Calculated properties

ordered Mg0.25Cd0.25Zn0.5Se (space group I-42m), substitutional S on the Se site (S_Se), site fraction 1/16 by MACE-MPA-0+D3(BJ) (machine-learned potential) → substitution energy -0.30 eV
ordered Cd0.4Zn0.6O (space group Imm2), substitutional Al on the Zn site (Al_Zn) (site 1 of 2), site fraction 1/9 by HSE06 → substitution energy -3.33 eV
LiNbO3-type TiMgO3, substitutional Sn on the Mg site (Sn_Mg), site fraction 1/8 by r2SCAN+rVV10 → substitution energy 5.42 eV
Ga6Fe6Sc (space group C2/m), substitutional Hg on the Ga site (Hg_Ga) (site 2 of 3), site fraction 1/12 by HSE06 (remark: doubtful: it includes the strain energy of another functional's geometry) → substitution energy 1.17 eV
Y2TeSe (space group P4mm), Cl substituting for Te, 1 in 8 by r2SCAN → substitution energy -0.03 eV
Zn6CaSr5 (space group C2/m), substitutional Hf on the Sr site (Hf_Sr) (site 3 of 3), site fraction 1/15 by HSE06 (remark: doubtful) → substitution energy 0.74 eV
VNbO5 (space group C2/m), substitutional Mo on the Nb site (Mo_Nb), site fraction 1/6 by r2SCAN+D3(BJ) → substitution energy 2.75 eV
phi-In2Ag, substitutional Hg on the In site (Hg_In), site fraction 1/16 by MACE-MPA-0 (machine-learned potential) → substitution energy 0.12 eV
GeS2 (space group Fdd2), substitutional vanadium on the Ge site (site 1 of 2), site fraction 1/12 by SevenNet-l3i5 (machine-learned potential) → substitution energy -1.05 eV
ScNa2SbSe4 (space group P2/m), substitutional Ge on the Sb site (Ge_Sb), site fraction 1/4 by PBEsol → substitution energy 0.39 eV
bcc W, substitutional Sb (Sb_W), site fraction 1/32 by HSE06 (remark: doubtful: it includes the strain energy of another functional's geometry) → substitution energy 1.90 eV
Fr2NaAlCl6 (space group Fm-3m), Ca substituting for Na, 1 in 4 by PBEsol → substitution energy 0.38 eV
MnCN2 (space group R-3m), substitutional O on the N site (O_N), site fraction 1/16 by r2SCAN → substitution energy 0.19 eV
A15 V3Sb, substitutional Sn on the Sb site (Sn_Sb), site fraction 1/8 by vdW-DF-cx (remark: doubtful: it includes the strain energy of another functional's geometry) → substitution energy 0.49 eV
Sn2RhLa (space group C2/m), substitutional Ba on the La site (Ba_La) (14-fold site), site fraction 1/8 by PET-OMAD-S (machine-learned potential) → substitution energy 0.52 eV
TlBaAs (space group P3m1), substitutional Zn on the Tl site (Zn_Tl), site fraction 1/9 by r2SCAN+D3(BJ) (remark: doubtful: it includes the strain energy of another functional's geometry) → substitution energy 0.70 eV
Hg2Cd3MgS6 (space group Cm), substitutional Ga on the Hg site (Ga_Hg) (site 1 of 2), site fraction 1/6 by r2SCAN → substitution energy -0.53 eV
ordered Rb1.5Na0.5WO4 (space group P-3m1), substitutional Ta on the W site (Ta_W), site fraction 1/6 by vdW-DF-cx (remark: doubtful: it includes the strain energy of another functional's geometry) → substitution energy 1.10 eV
ZrY5N6 (space group C2/m), substitutional O on the N site (O_N) (site 1 of 2), site fraction 1/18 by rVV10 (remark: doubtful: it includes the strain energy of another functional's geometry) → substitution energy -2.70 eV
MnFe3B4 (space group Pmm2), Cu substituting for Fe (site 3 of 3), 1 in 12 by PET-OMat-S (machine-learned potential) → substitution energy 1.54 eV
Al3Ga5N5P3 (space group P3m1), substitutional Ge on the Ga site (Ge_Ga) (site 4 of 5), site fraction 1/15 by PET-MAD-S 1.6 (machine-learned potential) → substitution energy 0.80 eV
cubic pyrochlore Ta2Ca2O7, substitutional Pt on the Ta site (Pt_Ta), site fraction 1/8 by r2SCAN → substitution energy 9.90 eV
InSn2SbSe5 (space group P21), substitutional Bi on the Sn site (Bi_Sn) (2-fold site), site fraction 1/8 by r2SCAN (remark: doubtful: it includes the strain energy of another functional's geometry) → substitution energy 0.64 eV
CuBaAs (space group P213), substitutional La on the Ba site (La_Ba), site fraction 1/16 by HSE06 → substitution energy 0.37 eV